monoclinic AuInGeSe₂S₂ (#5), uniaxially strained by +1.6% along [100] by mTASK -> CBM effective mass 0.23 m₀